Simulation summary

Q: What does r²SCAN give for cubic CoZr$_6$Cl$_{15}$ [Im$\bar{3}$m] (600 K)?
A: The frequency ω at which the normalized cumulative κ$_L$ reaches 50% is 28 cm⁻¹ and the frequency ω at which the normalized cumulative κ$_L$ reaches 90% is 160 cm⁻¹.

Q: What does r²SCAN give for rhombohedral Rh$_2$(SO$_4$)$_3$ [R$\bar{3}$] (300 K)?
A: The frequency ω at which the normalized cumulative κ$_L$ reaches 50% is 54 cm⁻¹ and the frequency ω at which the normalized cumulative κ$_L$ reaches 90% is 182 cm⁻¹.